DFT results

DFT (r2SCAN) predicts that the (211) facet of GeMn (P4/mmm, No. 123) has a work function Φ of 4.15 eV.

r2SCAN+U predicts that Ni<sub>2</sub>O<sub>5</sub>W (P-1, No. 2) has a theoretical density of 7.52 g/cm3 and a decomposition energy (negative if stable) of 55 meV atom⁻¹.

DFT (r2SCAN) gives Ca3Hf2Ge (Fd-3m) a theoretical density of 5.30 g/cm3, a decomposition energy (negative if stable) of 379 meV atom⁻¹, a cohesive energy of the solid of 3.79 eV per atom and a density of states at the Fermi energy of 0.53 per eV per atom.

r2SCAN+rVV10 predicts that N<sub>2</sub>O<sub>7</sub>Ti (I-4, No. 82) has a net spin moment of 0.00 μB per atom.

r2SCAN+rVV10 gives In<sub>2</sub>SbTe<sub>5</sub> (C2/m, No. 12) a net spin moment of 0.00 μB per atom.

DFT (r2SCAN) gives CaSiZr (P4/nmm, No. 129) an E<sub>f</sub> of -0.52 eV per atom.

diffusion Monte Carlo on cohesion (with LDA's fixed nodes, against r2SCAN) gives dolomite-type C<sub>2</sub>MgO<sub>6</sub>Sr a ΔE<sub>coh</sub> (DMC − DFT) of -0.07 eV per atom.

r2SCAN+rVV10 predicts that MoO<sub>7</sub>ScV (R3m, No. 160) has a theoretical density of 3.66 g/cm3, a decomposition energy (negative if stable) of 82 meV atom⁻¹ and a cohesive energy of the solid of 6.17 eV per atom.